{"formula": "Ac₂ZnSn", "sg": "Fm3̄m, #225", "xc": "PBEsol", "mean atomic volume [Å^3/atom]": 30.8}
{"formula": "Mn₃Ni₃Sn₂", "sg": "P4mm, #99", "xc": "PET-OMat-S (machine-learned potential)", "modulus of rigidity (Hill average) [GPa]": 60.27, "aggregate Young's modulus Y (VRH) [GPa]": 149.5, "stiffness matrix element C11 [GPa]": 136.1, "stiffness matrix element C12 [GPa]": 61.23, "stiffness matrix element C13 [GPa]": 77.48, "stiffness matrix element C33 [GPa]": 169.6}
{"formula": "Ag₃SnP₇", "sg": "P2₁/m, #11", "case": "+3% biaxial strain in the (001) plane", "xc": "PET-MAD-S 1.6 (machine-learned potential)", "strain energy [meV atom⁻¹]": 15.34, "average of the two in-plane principal stresses (tension taken as positive) [GPa]": 3.820}
{"formula": "δ-CsSnI₃", "xc": "PET-OMat-S (machine-learned potential)", "E_form [eV/atom]": -1.09}